DFT results

- Sr2AlIn3S8 in Pm: PET-OMat-S+D3(BJ) (machine-learned potential) G_VRH 20.92 GPa, E_Hill 53.00 GPa, highest zone-center phonon frequency of the computed cell 448.5 cm-1, energy relative to the composition-weighted average of SrIn2S4 and SrAl2S4 in their Cccm forms 8.699 meV atom⁻¹, ν_VRH 0.267, longitudinal acoustic velocity (polycrystalline average) 4.137 km s⁻¹